vdW-DF2 predicts that stannite Ag2ZnSiS4 has a cell volume per atom of 23.0 Å³/atom.

SevenNet-l3i5 (machine-learned potential) gives Ca2La4Sn2PN [I4/mmm, no. 139] (remark: without LO-TO splitting) a highest phonon wavenumber at q = 0 (without LO–TO splitting) of 377 1/cm.

r2SCAN+D3(BJ) predicts that ordered Hf0.25Zr0.75O2 [P2/m, no. 10] has a cell volume per atom of 12.7 Å³/atom.

HSE06+D3 predicts that LuScO2BrCl [Pmm2, no. 25] has a cell volume per atom of 21.2 Å³/atom.

DFT (r2SCAN) predicts that ZnMnF6 [R-3, no. 148] (on the lattice of ZnIrF6) has a maximum spin magnetic moment on a single atom of 2.588 Bohr magnetons.

DFT-PBEsol gives SrGdAu2Ga2 [P-3m1, no. 164] a net magnetic moment μ of 1.20 Bohr magnetons per atom.

DFT-PBEsol predicts that cooperite (PtS) (remark: without LO-TO splitting) has a highest phonon wavenumber at q = 0 (without LO–TO splitting) of 474 1/cm.

DFT-PBEsol gives Sr5Te4Se [C2/m] an enthalpy of formation of -1.80 eV/atom.